crystal, case, theory, remark, stable charge across the gap of Si [e]
V_O near the interface of nitrided SiO₂ on Si(001), "4.0 Å deep in the a-SiO₂ layer measured from interface 1, bonded to 2 Si", DFT-r2SCAN, one site in one model; shallow levels aren't counted, 0.00